crystal & symmetry & functional & crystallographic density D$_{x}$ [g/cm3] & formation energy with respect to competing phases [meV/atom] & E$_{coh}$ per atom [eV per atom] & Fermi-level density of states [per eV per atom] \\
\hline
PdPb$_{5}$Bi$_{2}$ & I4/m & DFT-r2SCAN & 10.85 & 44 & 2.89 & 0.45 \\